Computed values

compound & symmetry & case & theory & remark & result \\
\hline
TaPt$_{12}$Sn$_3$ & P4/mmm & - & r²SCAN & - & cell volume per atom 16 Å^3/atom \\
beta-TaON & - & Co$_{\mathrm{i}}$ & r²SCAN, against HSE06's band edges & - & E$_C$ − E$_D$ 0.79 eV; acceptor charge transition level referenced to the VBM 2.96 eV; depth ΔE of the deepest defect level from the closer of E$_c$ and E$_v$ 1.56 eV \\
RbInTe & Pnma & (101) surface & band alignment in G0W0 (on r²SCAN's bands) & - & quasiparticle ionisation energy (IE) from G_0W_0 3.91 eV; EA (G0W0, most stable surface) 2.18 eV \\
Co$_5$Ga$_6$ (001) & Immm & - & RPBE & on (001), O next to Ga, H to Co & RPBE activation energy for H$_2$O dissociation from the gas phase 1.00 eV; H$_2$O dissociation TS energy (RPBE) 1.004 eV \\
LiMgGaF$_6$ & P4$_2$nm & - & r²SCAN+rVV10 & - & crystallographic density D$_x$ 3.83 g/cc; formation energy with respect to competing phases -17 meV/atom; cohesive energy per atom 4.65 eV/atom \\
SrPd$_4$Bi$_{12}$ (310) & Im$\bar{3}$ & - & r²SCAN+rVV10 & - & electron work function 4.2 eV \\
MgCd3Te4 & P-43m & (100) surface & RPBE & relaxed again to a volume 9% larger than its try's & hydrogen adsorption energy calculated with the RPBE functional 1.44 eV \\
ordered Mg$_{0.4}$Cd$_{0.2}$Zn$_{0.4}$Se & I$\bar{4}$m2 & - & r²SCAN+rVV10 & - & mean specific surface energy of the Wulff polyhedron 0.56 J m⁻²; percentage of total facet area from the dominant form in the equilibrium morphology 63 %; flatness of the minimum-surface-energy crystal shape 1.04; elongation of the equilibrium crystal shape 1; Wulff shape sphericity Ψ 0.913; E$_f$ of a 5 nm nanoparticle -0.927 eV/atom \\